According to rev-vdW-DF2, Sb3B5N8 (space group Pmm2) (on the lattice of Al3B5N8) has a density of states within about 0.4 eV of the Fermi level of 0.253 states/eV per atom. According to r2SCAN+rVV10, ScTaPd2Ga2 (space group Pmc21) has a density of states within about 0.4 eV of the Fermi level of 0.629 states/eV per atom. According to rev-vdW-DF2, Ti2Sn2S5Se3 (space group Pm) has a density of states within about 0.4 eV of the Fermi level of 0.300 states/eV per atom. According to PBE+D3(BJ), TaNbW₂S₄Se₄ (space group #187) has a density of states within about 0.4 eV of the Fermi level of 0.401 states/eV per atom. At the AM05 level, fcc Ni (NM calculation) (remark: doubtful: the average over energy may be far from the value at the Fermi level itself, and can even change the other way) shows a density of states within about 0.4 eV of the Fermi level of 2.122 states/eV per atom. At the DFT (LDA) level, Co₃NiSi₈ (space group #166) shows a density of states within about 0.4 eV of the Fermi level of 0.280 states/eV per atom. According to DFT-PBEsol, Ba₃SrSi₈ (space group #65) ((001) in-plane biaxial strain of -1.6%) has a density of states within about 0.4 eV of the Fermi level of 0.527 states/eV per atom, an energy relative to the unstrained cell of 3.895 meV/atom and a mean in-plane stress, positive in tension of -0.934 GPa. According to DFT (r2SCAN), AgCuAu₂Sn₂ (space group #63) ((001) in-plane biaxial strain of -1.2%) has a density of states within about 0.4 eV of the Fermi level of 0.292 states/eV per atom and a mean in-plane stress, positive in tension of -2.054 GPa. At the DFT (LDA) level, NaCl-type HgTe (initial structure: rock salt) shows a density of states within about 0.4 eV of the Fermi level of 0.523 states/eV per atom. According to DFT-PBEsol, Nb2MoVO8 (space group Pm) (-2% uniaxial strain along [100]) has a density of states within about 0.4 eV of the Fermi level of 0.528 states/eV per atom, a spin polarisation near the Fermi level of 17.91 %, a largest spin moment on one atom of 1.358 μB, an energy relative to the unstrained cell of 2.027 meV/atom and a uniaxial stress, positive in tension of -2.666 GPa. At the DFT (r2SCAN) level, ZnNi₂O₄ (space group #227) (NM calculation) (remark: doubtful) shows a density of states within about 0.4 eV of the Fermi level of 0.838 states/eV per atom. At the DFT (LDA) level, W2MoO9 (space group P4/mmm) (at 4 GPa) shows a density of states within about 0.4 eV of the Fermi level of 0.226 states/eV per atom. According to optB88-vdW, NbW₃S₈ (space group #187) (at 1.5 GPa) (remark: doubtful) has a density of states within about 0.4 eV of the Fermi level of 0.188 states/eV per atom. According to DFT (r2SCAN), Zr₆TiN₇ (space group #166) ((0001) in-plane biaxial strain of +1.5%) has a density of states within about 0.4 eV of the Fermi level of 0.330 states/eV per atom. According to LAK, CoPd₃Si₈ (space group #65) (at the lattice parameters of CoNi₃Si₈) has a density of states within about 0.4 eV of the Fermi level of 0.112 states/eV per atom. According to revPBE, Li4NbAg3O8 (space group C2/m) (on the lattice of Li4NbCu3O8) (remark: doubtful) has a density of states within about 0.4 eV of the Fermi level of 0.387 states/eV per atom. According to rev-vdW-DF2, GeBi₂Ga₂Te₇ (space group #156) (at 6 GPa) (remark: doubtful: the average over energy may be far from the value at the Fermi level itself, and can even change the other way) has a density of states within about 0.4 eV of the Fermi level of 0.356 states/eV per atom. According to PBE+D3(BJ), Cu₂Cd₃Sn₃O₈ (space group #99) has a density of states within about 0.4 eV of the Fermi level of 0.263 states/eV per atom, a spin polarisation near the Fermi level of -1.82 % and a largest spin moment on one atom of 0.119 μB. At the DFT-PBE level, TaZrC (space group P3m1) (on the lattice of TaNbC) shows a density of states within about 0.4 eV of the Fermi level of 0.696 states/eV per atom. At the DFT (r2SCAN) level, LiIr₆P₄ (space group #187) shows a density of states within about 0.4 eV of the Fermi level of 0.369 states/eV per atom. At the DFT-PBEsol level, Zr₂NbCN₂ (space group #6) shows a density of states within about 0.4 eV of the Fermi level of 0.511 states/eV per atom. At the DFT-PBE level, Na₈InHg₃Pb₄ (space group #187) ((0001) in-plane biaxial strain of -1.5%) shows a density of states within about 0.4 eV of the Fermi level of 0.288 states/eV per atom, an energy relative to the unstrained cell of 2.866 meV/atom and a mean in-plane stress, positive in tension of -1.015 GPa. According to DFT (LDA), TaNbN₂ (space group #156) has a density of states within about 0.4 eV of the Fermi level of 0.315 states/eV per atom. At the PBE+D3(BJ) level, WMo2ReS8 (space group Pmm2) (+3% uniaxial strain along [100], other dimensions held) shows a density of states within about 0.4 eV of the Fermi level of 0.262 states/eV per atom.